According to MACE-MPA-0+D3(BJ) (machine-learned potential), V_{O}⁰ (site 3 of 6) in rhombohedral Zn3InAlO6 (space group R3m) (33-atom cell, from the pure elements) has an E_form of 4.84 eV.

According to PBEsol, Mn2Pt3Ni3 (space group P4mm) has a lattice constant a of 3.755 angstrom and a cell length c of 7.236 angstrom.